compound, space group, system, method, remark, result
Ti17O24S10, C2, -, r2SCAN, without LO-TO splitting, maximum zone-center phonon frequency (no LO-TO splitting) 1027 cm^-1
CsGaI4, I4_1/a, -, r²SCAN+rVV10, -, formation energy per atom -0.99 eV atom⁻¹
CaNiSiZn, Cmcm, -, "r²SCAN, from the optical spectrum", -, intraband plasma energy ħω_p 5.40 eV
Be7N6Si, Pmn2_1, -, PBEsol, -, formation energy per atom -1.17 eV atom⁻¹
CsLa3O2N2, Cm, -, r²SCAN+rVV10, -, calculated band gap E_g 1.20 eV
SrCa2C3S, P21/m, no spin, r2SCAN, -, atomic volume 18.4 A^3/atom
MgNa2O4Si, Pna2_1, -, r2SCAN, -, r2SCAN-calculated ε_inf 2.41
CO3Pb, R3m, -, DD-RSH-CAM with spin-orbit coupling, -, calculated DD-RSH-CAM minimum direct gap minus fundamental gap 0.08 eV
CaMgO6Ti2, R-3, -, DD-r²SCANH, -, calculated band gap E_g 6.19 eV
Sc2NS, P63/mmc, -, "phonons alone in PBEsol, at 300 K", -, electron mean free path at 300 K 7.3 nm
PbS4SnTa2, P-3m1, -, PBE, -, density 7.76 g/cm³; energy relative to competing phases 13 meV/atom; atomisation energy per atom 5.20 eV atom⁻¹; D(E_F) 0.32 per eV per atom
CF2Mo2, P-3m1, -, r2SCAN, -, r2SCAN-calculated ε_inf 27.85
CaI2InTe, P-3m1, -, r²SCAN+rVV10, -, formation energy per atom -1.28 eV atom⁻¹
Li3TlCl6, C2/m, -, r²SCAN+rVV10, -, density 3.47 g/cm³; energy relative to competing phases 8 meV/atom; atomisation energy per atom 3.15 eV atom⁻¹
AuCuLu2Se4, P3m1, -, r2SCAN, -, average electron effective mass 0.21 m_e
NaClO3, P213, -, r2SCAN, -, net magnetic moment μ 0.00 μ_B/atom